compound  space group  method  remark  enthalpy of mixing ΔH<sub>mix</sub> from the C2 end members Be<sub>2</sub>Ge<sub>2</sub>P<sub>3</sub>Sb and Mg<sub>2</sub>Ge<sub>2</sub>P<sub>3</sub>Sb [meV/atom]
MgBeGe<sub>2</sub>P<sub>3</sub>Sb  No. 1  revPBE0  doubtful: it includes the strain energy of another functional's geometry  42.04